Simulation summary

Task: estimate the harmonic transition-state theory on RPBE//rev-vdW-DF2 result for SiH₃Cl* → SiH₃* + Cl* on the Si-terminated tetragonal MoSi₂(112) surface with 4.0 N(CH₃)₂/nm² preadsorbed (1.24 nm² cell) (remark: the barrier may be too low, as DFT didn't follow the whole path; the reactant is unbound in this method, so this means little).
Answer: log10(k1/s⁻¹), forward step, T = 200 °C -8.3, log10(k1/s⁻¹), forward step, T = 300 °C -4.7 and log10(k1/s⁻¹), forward step, T = 400 °C -2.2

Task: estimate the PBEsol on rescaled r2SCAN geometries result for a P interstitial defect in cubic CoSi [P2₁3] (P takes a site of Si and pushes that atom out, under 1 bar each of PH3 and H2, if no compound forms) (remark: not checked against measurements).
Answer: log10 of the phosphorus solubility (atoms per host atom) at 100 °C -71.8, log10 of the phosphorus solubility (atoms per host atom) at 400 °C -39.5 and log10 of the phosphorus solubility (atoms per host atom) at 800 °C -24.4

Q: What does r2SCAN+rVV10 give for the reaction La* + 3 F* + 2 H2O(g) → La vacancy + LaF(OH)2(g) + 2 HF(g) at a top La atom (originally bonded to 9 F) on LaF₃ (0001) surface (1.33 nm² cell) (remark: this method missed its lab check on which materials etch)?
A: The net reaction energy per atom removed is 7.76 eV.

Q: What does a collision-limit estimate on CCSD(T)//PBE0-D3(BJ) with Lindemann falloff give for the gas-phase reaction CuCl → Cu + Cl (remark: not checked against measurements; the program warned about an electronic state)?
A: The log10 of an upper bound on the rate constant in s⁻¹ at 300 °C, in 100 Pa of N₂ is -26.0.

Q: What does harmonic transition-state theory on rev-vdW-DF2 give for the elementary reaction TiF₄(ads) + SiI₃(ads) → TiF₃(ads) + SiFI₃(ads) on the Si-terminated (021) surface of C49-TiSi₂ in the a < c < b setting (remark: this method missed its lab check on barriers; the surface itself rearranges; an adsorbate has partly split; further bonds break past the saddle)?
A: The log10 of the forward reaction rate per site in s⁻¹ at unit coverages and 200 °C is 6.1, the log10 of the forward reaction rate per site in s⁻¹ at unit coverages and 300 °C is 7.2 and the log10 of the forward reaction rate per site in s⁻¹ at unit coverages and 400 °C is 8.0.

Task: estimate the HSE06 on r2SCAN geometries result for an O vacancy with one H 2.7 Å away (charge 0; as H on metal; the missing O was bonded to 2 In and 2 Zn; the metals nearest to the vacant site are In at 2.0 Å, Zn at 2.0 Å, In at 2.2 Å, Zn at 2.7 Å and Ga at 3.6 Å) in non-crystalline In–Ga–Zn oxide with [In]:[Ga]:[Zn] = 5:1:6 (remark: not checked against measurements; a learned potential made the glass; this form is never the stable one in HSE06).
Answer: square root of the second central moment of the full EPR spectrum due to In, Ga and H hyperfine interactions 497.3 mT, standard deviation σ of the entire In, Ga and H hyperfine pattern in ESR after removing the nucleus with the largest contribution 12.8 mT and participation ratio (PR) of the spin density as a fraction of a roughly 160-atom cell 0.026

Q: What does r2SCAN+rVV10 give for a vacuum-separated HfO₂ (011) slab containing 8 cation planes and constructed from the non-centrosymmetric orthorhombic structure (space group Pca2_1) (polar axis c, with 1 × (O replaced by NH) on each face per 37 Å² cell) (remark: not checked against measurements; includes the effect of the field from its faces' net charge; the bare film is only metastable; it may have no barrier to the lower form; only metastable)?
A: The energy of reaction of the bare film with NH₃ to release H₂O, per O replaced by NH (exothermic if negative) is 1.051 eV.

Q: What does r2SCAN give for O interstitial defect in a low-density amorphous InGaZnO₄ network (5.24 g cm⁻³) (charge -2, as an oxide ion, with O bonded to Ga at 1.91 Å, Zn at 1.94 Å, Zn at 2.25 Å, In at 2.29 Å) (remark: a learned potential made the glass)?
A: The highest harmonic wavenumber of the defect with the host atoms frozen is 525 cm^-1 and the net Bader charge of that oxygen atom is -1.29 e.

Task: estimate the transition-state theory on PBEsol with r2SCAN+rVV10's prefactor result for a single Al adatom at a B-type step on Al(111) with Cu in every other edge site (remark: the same calculation in r2SCAN+rVV10 missed its lab check on barriers; the added element's arrangement is assumed).
Answer: single-path hop rate of a step-attached adatom along the step foot at 25 °C 47000 s⁻¹, single-path hop rate of a step-attached adatom along the step foot at 100 °C 1.8e+06 s⁻¹, single-path hop rate of a step-attached adatom along the step foot at 250 °C 1.2e+08 s⁻¹ and single-path hop rate of a step-attached adatom along the step foot at 400 °C 1.2e+09 s⁻¹

Q: What does r2SCAN+rVV10 give for Cu2 supported on Si(100)-2×1 saturated with NH₂ and H (one of each per dimer, all NH₂ on the same side of the row) (lowest heaped or upright form) (remark: may include a change of the surface itself; an atom lies within the surface; the heaped form may be barely stable, or a saddle)?
A: The minimum Cu–Cu distance within the cluster is 3.27 Å, the min. distance to a surface silicon atom is 2.36 Å, the Σq_Bader over the cluster atoms is -0.01 e and the binding energy of the cluster to the surface, relative to the free cluster in the same frozen geometry (positive if bound) is 3.85 eV.

Task: estimate the r2SCAN ΔSCF result for an In atom (neighbours O at 2.08, 2.10, 2.15, 2.23, 2.25 and 2.43 Å; nearest metal Zn at 2.83 Å; 2.58 Å from the defect) at interstitial H (charge +1; as a hydroxyl; nearest metals In at 2.6 Å, Ga at 2.6 Å, In at 2.7 Å, In at 3.1 Å and In at 3.2 Å) in amorphous In-Ga-Zn oxide (In:Ga:Zn = 2:1:3) (remark: not checked against measurements; a learned potential made the glass; includes a lasting rearrangement of the glass; without the cell's charged background, about 0.2 eV higher per unit of positive charge).
Answer: In 3d core-level binding energy shift relative to the In average in the defect-free film 0.05 eV

Task: estimate the TASK on r2SCAN geometries result for anatase TiO₂ (I41/amd) containing 4.6×10²⁰ cm⁻³ substitutional Ge on Ti sites (1.56% site fraction) (periodic array of neutral dopants, at the undoped r2SCAN lattice, no spin-orbit coupling) (remark: the same calculation in HSE06 missed its lab check).
Answer: calculated Δ(EC − EV) on doping for the host-like band edges 0.020 eV

Q: What does HSE06 give for near-interfacial O_i defect in an a-HfO₂/a-Al₂O₃ stack (3.2 Å into the amorphous HfO2 from interface 2, bonded to 1 Al + 1 Hf + 1 O at charge +2, bonded to 1 Al + 2 Hf at charge -2) (remark: one site in one model; its depth differs with its charge)?
A: The net spin moment, q = +2 is 0.00 μB, the nearest-neighbor distance of the O atom, to O, charge state +2 is 1.409 Å and the IAO-based partial atomic charge on O at total charge +2 is -0.43 e.

Q: What does r2SCAN with HSE06 band edges + a polaron self-interaction correction give for a K substitutional on Ca in cubic CaF₂ [Fm-3m] (remark: such peaks were too low in GaN; this method missed its lab check on levels)?
A: The luminescence peak if a centre of charge 0 captures an electron radiatively is 4.21 eV.

Q: What does LAK on r2SCAN geometries give for an O atom (bonded to 1 Ga and 2 Zn at 1.80 to 1.98 Å) in gallium zinc oxide (amorphous, 1 Ga per 5 Zn) (defect-free, quenched sample 3) (remark: such values missed their lab check; a learned potential made the glass)?
A: The nuclear quadrupole coupling constant C_Q of ¹⁷O is 4.44 MHz.

Task: estimate the binary-encounter-Bethe (BEB) theory on G0W0 levels//ωB97X-D3(BJ) result for gaseous BBr2I (name: dibromoiodoborane) (remark: not checked against measurements).
Answer: total ionization cross section at an incident electron energy of 10 eV 0.00601 Å², total ionization cross section at an incident electron energy of 12 eV 1.04 Å², total ionization cross section at an incident electron energy of 15 eV 3.67 Å², total ionization cross section at an incident electron energy of 20 eV 7.71 Å², total ionization cross section at an incident electron energy of 30 eV 12.5 Å² and total ionization cross section at an incident electron energy of 50 eV 15.4 Å²